DFT results

## CsBiHgTe3 (Cmcm)
r2SCAN shifted to the HSE06 gap + SOC results
refractive index at 589 nm for light polarized along a: 4.35
nb(589 nm): 3.82
nc(589 nm): 3.20

## tetragonal Ca₂ZnO₂Br₂ (I4/mmm, no. 139)
r2SCAN+rVV10 shifted to the HSE06 gap results
refractive index perpendicular to the c axis at 589 nm: 1.93
nc(589 nm): 1.95

## monoclinic CuS₂Br (P2₁/c, no. 14)
r2SCAN+rVV10 shifted to the HSE06 gap results
refractive index at 589 nm normal to the ab plane: 2.58
nb(589 nm): 3.55
refractive index at 589 nm for light polarized along a: 4.35

## tetragonal CsAuI3 perovskite (I4/mmm)
r2SCAN+rVV10 shifted to the HSE06 gap results
refractive index perpendicular to the c axis at 589 nm: 1.07
nc(589 nm): 2.54

## trigonal BaHgNpBr₆ (P312, no. 149)
r2SCAN+rVV10 shifted to the HSE06 gap results
refractive index perpendicular to the c axis at 589 nm: 1.86
nc(589 nm): 1.83

## Ba2SrAl2P4 (C2/m)
r2SCAN+rVV10 shifted to the HSE06 gap results
nb(589 nm): 3.11
n(589 nm) at 30° from the a axis: 3.18
refractive index at 589 nm at 51° to the c axis: 3.41

## tetragonal Li₂LaCeF₈ (I4̄, no. 82)
r2SCAN+U shifted to the HSE06 gap results
refractive index perpendicular to the c axis at 589 nm: 1.48
nc(589 nm): 1.50

## triclinic C₂H₈ONI (P1̄, no. 2)
r2SCAN+rVV10 shifted to the HSE06 gap results
refractive index at 589 nm at 34° to the c axis: 1.73
n(589 nm) at 45° from the a axis: 1.76
principal refractive index at 589 nm (41° from b): 1.79

## K2AcSbTe4 (P2/m)
r2SCAN+rVV10 shifted to the HSE06 gap results
n (λ = 589 nm, E nearly ⊥ ab): 3.23
n(589 nm) at 5° from the a axis: 3.81
nb(589 nm): 4.22

## Fr2NiO2 (I4/mmm)
r2SCAN+U+rVV10 shifted to the HSE06 gap results
refractive index perpendicular to the c axis at 589 nm: 1.79
nc(589 nm): 2.04

## orthorhombic Cd₃TeS₂ (Fdd2, no. 43)
r2SCAN+rVV10 shifted to the HSE06 gap results
refractive index at 589 nm for light polarized along a: 2.70
nb(589 nm): 2.73
nc(589 nm): 2.70

## SrLaAuO3 (Cmcm)
r2SCAN shifted to the HSE06 gap results
refractive index at 589 nm for light polarized along a: 2.14
nb(589 nm): 2.04
nc(589 nm): 2.18

## CsSn2MoF8 (P-1)
r2SCAN+U shifted to the HSE06 gap results
principal refractive index at 589 nm (38° from b): 1.67
n(589 nm) at 43° from the a axis: 1.73
n (λ = 589 nm, E nearly ⊥ ab): 1.98

## Cu2CdO4 (I41/amd)
r2SCAN shifted to the HSE06 gap results
refractive index perpendicular to the c axis at 589 nm: 2.80
nc(589 nm): 2.02

## monoclinic Sr₂AuP (P2₁/m, no. 11)
r2SCAN+rVV10 shifted to the HSE06 gap results
refractive index at 589 nm at 4° to the c axis: 3.29
refractive index at 589 nm nearly normal to the bc plane: 4.45
nb(589 nm): 4.65

## monoclinic SrCa₂PbCl₈ (P2/m, no. 10)
r2SCAN shifted to the HSE06 gap + SOC results
refractive index at 589 nm at 25° to the c axis: 1.79
n(589 nm) at 24° from the a axis: 1.80
nb(589 nm): 1.82

## monoclinic Na₃ScNp₂Se₆ (C2/m, no. 12)
r2SCAN+rVV10 shifted to the HSE06 gap results
refractive index at 589 nm normal to the ab plane: 2.48
refractive index at 589 nm for light polarized along a: 3.29
nb(589 nm): 3.34

## Na3YBi2S6 (C2/m)
r2SCAN shifted to the HSE06 gap + SOC results
refractive index at 589 nm normal to the ab plane: 2.85
refractive index at 589 nm for light polarized along a: 3.27
nb(589 nm): 3.28

## hexagonal Rb₂S₂ (P6̄2m, no. 189)
r2SCAN+rVV10 shifted to the HSE06 gap results
refractive index perpendicular to the c axis at 589 nm: 1.75
nc(589 nm): 1.99

## orthorhombic Pb₂(HF₂)F₃ (Cmcm, no. 63)
r2SCAN shifted to the HSE06 gap + SOC results
refractive index at 589 nm for light polarized along a: 1.61
nb(589 nm): 1.58
nc(589 nm): 1.61

## monoclinic Pb₂UO₅ (C2/c, no. 15)
r2SCAN shifted to the HSE06 gap results
nc(589 nm): 2.28
nb(589 nm): 2.31
refractive index along a* (λ = 589 nm): 2.42

## tetragonal Sr₂AcAlO₅ (I4/mcm, no. 140)
r2SCAN shifted to the HSE06 gap results
refractive index perpendicular to the c axis at 589 nm: 1.90
nc(589 nm): 1.91

## trigonal KAgPuCl₆ (P3̄1c, no. 163)
r2SCAN+rVV10 shifted to the HSE06 gap results
refractive index perpendicular to the c axis at 589 nm: 2.04
nc(589 nm): 1.84

## rhombohedral Ca₃Pb(CO₃)₄ (R32, no. 155)
r2SCAN shifted to the HSE06 gap + SOC results
refractive index perpendicular to the c axis at 589 nm: 1.80
nc(589 nm): 1.61